Simulation summary

According to MACE-MPA-0 (machine-learned potential), Gd2NiZn3 [Pmm2] has a mean atomic volume of 20.3 Å³/atom.